DFT results

HSE06 on r²SCAN geometries predicts that an O atom (neighbours Ga at 1.81 Å (which has 3 O), Zn at 1.95 Å (4 O), In at 2.05 Å (5 O); 3.09 Å from the defect) at an O vacancy (charge +1; the missing O was bonded to 1 In, 2 Ga and 1 Zn; nearest metals Ga at 1.8 Å, Zn at 2.1 Å, In at 2.3 Å, Ga at 2.3 Å and Ga at 3.4 Å) in amorphous InGaZnO4 (remark: not checked against measurements; a learned potential made the glass; it may ionize in a larger cell; this form is never the stable one in HSE06) has an A_iso(¹⁷O) of -58.2 MHz, a smallest-magnitude principal component of the oxygen-17 hyperfine interaction of -49.4 MHz, a ¹⁷O hyperfine principal value (intermediate in magnitude) of -50.0 MHz and a largest-magnitude ¹⁷O A-tensor principal component of -75.0 MHz.